First-principles data

| Compound | Space group | Theory | Debye temperature derived from elastic moduli [K] |
|---|---|---|---|
| SbTaO4 | Cmmm | DFT (PBEsol) | 400.9 |
| Ca3VO4 | #221 | DFT (r2SCAN) | 680.5 |